Simulation summary

formula	space group	theory	calculated band-gap energy [eV]
Li3PuAs2	P-3m1	HSE06	0.00
BaZnAlGe2 (barium zinc aluminum germanide)	I-4m2	r2SCAN	0.00
Th(NO3)2(OH)2·2H2O	C2/c	r2SCAN+rVV10	4.14
CaPd2F8	C2/m	HSE06	3.24
Mn2RhI6 (manganese rhodium iodide)	C2/m	HSE06	1.08
Eu-Pd compound EuPd	Cmcm	r2SCAN	0.00
FrAs4O6At	P6/mmm	HSE06	3.20
NaTlPuCl6 (sodium thallium plutonium chloride)	P-31c	r2SCAN+U	1.30
platinum pentafluoride	C2/c	HSE06	2.00
Ba2SnSb2	Cmc21	HSE06	0.40
KNaCdO2	C2/c	r2SCAN	1.63
Rb3LaY2S6 (rubidium lanthanum yttrium sulfide)	C2/m	HSE06	3.34
Ba6Sn7S20	C2/c	HSE06	2.57
Cm(BF4)3	P6_3/m	r2SCAN	5.10
C21H15FO2	P2_1	HSE06	3.88
La5YN4	C2/m	HSE06	0.00
Sr-Rh-Ir compound Sr2Rh3Ir	R-3m	HSE06	0.00
BaSbO2Cl	Cmcm	HSE06	3.98
BaCu2SiSeS3	P1	HSE06	2.77
Li4MnCl6F	I-4m2	HSE06	1.38
HgGa2TeS3	P1	HSE06	2.12
Tl3Mn2Br8	C2/m	HSE06	0.00
AgInSnTe4	I-4	HSE06	1.31
Zr(SO4)2·4H2O	Fddd	HSE06	5.85
ordered Rb2Se0.5S0.5	R-3m	r2SCAN+rVV10	2.17
BaV(AsO4)2	C2/m	HSE06	3.05
Li5AgSe3 (lithium silver selenide)	C2/c	r2SCAN	2.34
WP2O7	Pa-3	HSE06	1.57
Ba2YRhO6 (barium yttrium rhodium oxide)	Fm-3m	HSE06	1.05
C12H16Br2O2	P-1	r2SCAN+rVV10	3.52
dihafnium nitride	R-3m	HSE06	0.00
Li2Mn(CO3)(PO4)	P21/m	HSE06	2.78